Q: What does r2SCAN give for WCo7 (Fm-3m, cubic) ((001) plane strained biaxially by -1%)?
A: The density of states within about 0.2 eV of the Fermi level is 0.855 states/eV per atom, the spin polarisation near the Fermi level is -55.04 %, the largest spin moment on one atom is 2.130 μB, the orbital moment of the most magnetic element is 0.062 μB, the energy relative to the unstrained cell is 1.345 meV/atom and the mean in-plane stress, positive in tension is -2.193 GPa.

Task: estimate the PBEsol result for TaNi4Al5 (P4/mmm, tetragonal).
Answer: density of states within about 0.2 eV of the Fermi level 0.398 states/eV per atom

Task: estimate the LDA result for SnZrSe2Te2 (Cm, monoclinic) ((100) plane strained biaxially by -3.6%).
Answer: density of states within about 0.2 eV of the Fermi level 0.267 states/eV per atom

Q: What does TM give for Ba2ScC4 (I4/mmm, tetragonal)?
A: The density of states within about 0.2 eV of the Fermi level is 0.716 states/eV per atom.